Within DFT-PBEsol, scandium monoantimonide (#198) is found to have a shear modulus (Hill average) of 39.59 GPa, a Young's modulus (Hill average) of 101.3 GPa, an elastic constant C11 of 149.9 GPa, an elastic constant C12 of 39.58 GPa, an elastic constant C44 of 31.64 GPa and a Poisson's ratio (Hill average) of 0.279.

MgAg2GeTe4 (#40) was studied in PET-OMAD-S (machine-learned potential), where its shear modulus (Hill average) equals 13.92 GPa, its Young's modulus (Hill average) equals 37.65 GPa, its highest zone-centre vibration of the computed cell equals 256.8 cm⁻¹, its energy relative to the I-42m order equals -1.527 meV/atom, its Poisson's ratio (Hill average) equals 0.352 and its longitudinal speed of sound in a polycrystal equals 3.338 km/s.

Within DFT (LDA), In2GaPAs2 (#119) is found to have a shear modulus (Hill average) of 34.60 GPa, a Young's modulus (Hill average) of 88.52 GPa, an elastic constant C11 of 119.0 GPa, an elastic constant C12 of 29.15 GPa, an elastic constant C13 of 51.48 GPa and an elastic constant C33 of 99.62 GPa.

In4AlP4Sb (#44) was studied in DFT-PBEsol, where its shear modulus (Hill average) equals 30.10 GPa, its Young's modulus (Hill average) equals 78.09 GPa, its Poisson's ratio (Hill average) equals 0.297, its Vickers hardness (empirical estimate) equals 4.546 GPa and its longitudinal speed of sound in a polycrystal equals 4.712 km/s.

Within DFT (r2SCAN), Al2SbBi (#115) (lattice fixed to that of Ga2SbBi) is found to have a shear modulus (Hill average) of 29.57 GPa, a Young's modulus (Hill average) of 74.86 GPa, an elastic constant C11 of 98.41 GPa, an elastic constant C12 of 21.94 GPa and an elastic constant C13 of 39.71 GPa.

K2LaSbTe3S (#6) was studied in PET-OMat-S+D3(BJ) (machine-learned potential), where its shear modulus (Hill average) equals 15.85 GPa, its Young's modulus (Hill average) equals 39.90 GPa, its Poisson's ratio (Hill average) equals 0.258, its longitudinal speed of sound in a polycrystal equals 3.255 km/s, its transverse speed of sound in a polycrystal equals 1.858 km/s and its elastic Debye temperature equals 189.6 K.

RbCuF6 (#148) was studied in DFT-PBEsol, where its shear modulus (Hill average) equals 4.69 GPa, its Young's modulus (Hill average) equals 12.67 GPa, its elastic constant C11 equals 21.83 GPa, its elastic constant C12 equals 9.59 GPa, its elastic constant C13 equals 7.28 GPa and its elastic constant C33 equals 37.24 GPa.

Within PET-OMat-S (machine-learned potential), NaCoRhF6 (#149) is found to have a shear modulus (Hill average) of 18.38 GPa, a Young's modulus (Hill average) of 47.45 GPa, an elastic constant C11 of 84.91 GPa, an elastic constant C12 of 39.88 GPa, an elastic constant C13 of 24.51 GPa and an elastic constant C33 of 35.40 GPa.

SiTe3 (#123) was studied in DFT-PBEsol, where its shear modulus (Hill average) equals 15.30 GPa, its Young's modulus (Hill average) equals 42.20 GPa, its elastic constant C11 equals 90.02 GPa, its elastic constant C12 equals 70.04 GPa, its elastic constant C13 equals 17.64 GPa and its elastic constant C33 equals 132.9 GPa.

Within PET-OMat-S (machine-learned potential), Ge2Bi2Te5 (#1) (ordered P1 structure with 61% unlike-atom pairs) is found to have a shear modulus (Hill average) of 13.14 GPa, a Young's modulus (Hill average) of 32.28 GPa, a highest zone-centre vibration of the computed cell of 161.9 cm⁻¹, an energy relative to the Cm order of 1.328 meV/atom, a Poisson's ratio (Hill average) of 0.229 and a longitudinal speed of sound in a polycrystal of 2.395 km/s.

Zr2HgGa (#123) was studied in PET-OMat-S (machine-learned potential), where its shear modulus (Hill average) equals 37.76 GPa, its Young's modulus (Hill average) equals 100.7 GPa, its elastic constant C11 equals 131.0 GPa, its elastic constant C12 equals 80.47 GPa, its elastic constant C13 equals 87.58 GPa and its elastic constant C33 equals 133.4 GPa.

Within DFT-PBEsol, RbAgC2 (#123) is found to have a shear modulus (Hill average) of 14.34 GPa, a Young's modulus (Hill average) of 37.06 GPa, an elastic constant C11 of 25.23 GPa, an elastic constant C12 of 13.66 GPa and an elastic constant C13 of 1.31 GPa.

IrPb2 (#12) was studied in MACE-MPA-0 (machine-learned potential), where its shear modulus (Hill average) equals 21.51 GPa, its Young's modulus (Hill average) equals 58.85 GPa, its Poisson's ratio (Hill average) equals 0.368, its longitudinal speed of sound in a polycrystal equals 2.702 km/s, its transverse speed of sound in a polycrystal equals 1.234 km/s and its elastic Debye temperature equals 144.0 K.

Within SevenNet-0 (machine-learned potential), CoPtAl6 (#160) is found to have a shear modulus (Hill average) of 28.99 GPa, a Young's modulus (Hill average) of 79.58 GPa, an elastic constant C11 of 176.1 GPa, an elastic constant C12 of 114.7 GPa, an elastic constant C13 of 72.34 GPa and an elastic constant C33 of 113.1 GPa.

Co4AgAl5 (P4/mmm) was studied in MACE-MPA-0 (machine-learned potential), where its shear modulus (Hill average) equals 76.61 GPa, its Young's modulus (Hill average) equals 198.5 GPa, its elastic constant C11 equals 272.6 GPa, its elastic constant C12 equals 110.1 GPa, its elastic constant C13 equals 127.8 GPa and its elastic constant C33 equals 193.2 GPa.

Measurements on PbSe (Fm-3m) find a Young's modulus of 64.3 GPa (polycrystal, resonant ultrasound spectroscopy). Measurements on PbSe (rock salt, Fm-3m) find a shear modulus of 25.3 GPa (ultrasonic sound velocity). Within rev-vdW-DF2, PbSe (P63mc) is found to have a shear modulus (Hill average) of 11.79 GPa, a Young's modulus (Hill average) of 30.23 GPa, an elastic constant C11 of 50.00 GPa, an elastic constant C12 of 22.76 GPa, an elastic constant C13 of 14.99 GPa and an elastic constant C33 of 22.96 GPa.